DFT results

With r2SCAN+rVV10 on rev-vdW-DF2 geometries, we obtain for an ordered monolayer of the phosphonic acid C18H39O3P (R-PO(OH)2 → RPO3H* + H*, R = octadecyl, H* on a surface anion) on bare tetragonal SrTiO3(001), TiO2-ended (4.95 molecules per nm², 3 per cell) (remark: this kind of calculation missed its lab check; such changes were mostly too negative) a work function shift relative to the uncoated surface, from the vacuum potential step in the absence of band bending of -0.73 eV.